Simulation summary

When Hf1 Se4 Ti1 (Pc) is calculated with PBEsol, the elastic Debye temperature is 245.7 K.